Calculations on C9H19BN4O5 [Cc] with r2SCAN+rVV10 yield a volume of 7.7 Å³/atom. Calculations on Ca2InPt3 [#166] with r²SCAN yield a states at the Fermi level per eV per atom of its element (Ca 3d) of 0.26, a states at the Fermi level per eV per atom of its element (Pt 5d) of 0.25, a states at the Fermi level per eV per atom of its element (In 5s) of 0.054 and a states at the Fermi level per eV per atom of its element (In 5p) of 0.48. With r²SCAN, we obtain for FeIr2Pd [#160] a nearest neighbours (Fe–Ir) of 2.58 Å and a nearest neighbours (Pd–Pd) of 2.72 Å. Calculations on Ce3Na5Se8 [#166] with r2SCAN+rVV10 yield a mean Bader basin volume (Na) of 9.6 Å³, a mean Bader basin volume (Ce) of 19.9 Å³ and a mean Bader basin volume (Se) of 38.8 Å³. With r2SCAN+rVV10, we obtain for I2LaNpO2 [#99] a hole mass (in the ab plane) of 18 m_e. Calculations on Ir3Sn4Sr2Zn [#115] with r²SCAN yield a width of hyperbolic range of 0.00 eV and a mean interband ε2 from 800 to 2500 nm of 39. Calculations on Li3O4Os [#13] with r²SCAN yield a mean spins with what they induce (Os) of 2.83 μB. With r2SCAN+rVV10, we obtain for Br4KRb2Tl [#10] a nearest neighbours (K–Br) of 3.29 Å, a nearest neighbours (Tl–Br) of 3.32 Å and a nearest neighbours (Rb–Br) of 3.39 Å. Calculations on As2CaNi2Sc [#194] with r²SCAN yield a mean Bader basin volume (Ca) of 13.8 Å³, a mean Bader basin volume (Sc) of 10.1 Å³, a mean Bader basin volume (Ni) of 15.7 Å³ and a mean Bader basin volume (As) of 23.7 Å³. Calculations on Sr2ScInTe5 [Cmc21] with r2SCAN+rVV10 yield an electrons per atom (filled shells, Sc 3d) of 1.6, a band centre from the valence band top (filled shells, Sc 3d) of -1.92 eV, an electrons per atom (filled shells, In 5s) of 1.1, a band centre from the valence band top (filled shells, In 5s) of -6.27 eV, an electrons per atom (filled shells, In 5p) of 1.8 and an electrons per atom (filled shells, Te 5s) of 1.8. Calculations on CdSn3Sr2Zn4 [#115] with r²SCAN yield a reflectance (450 nm) of 55 %, a reflectance (550 nm) of 56 %, a reflectance (633 nm) of 54 % and a reflectance (650 nm) of 53 %. With r²SCAN, we obtain for AgIn2La3 [#123] a net moment of 0.07 μB/atom.